Calculated properties

* amorphous InGaZnO4 (cooled at 3 K/ps), Zn atom (bonded to 5 O at 1.92 to 2.29 Å), defect-free, quenched sample 2: r2SCAN (remark: such values missed their lab check; a learned potential made the glass; the sign means little, as η is near 1) electric quadrupole interaction constant C_Q(⁶⁷Zn) -24.9 MHz, electric field gradient asymmetry parameter 0.98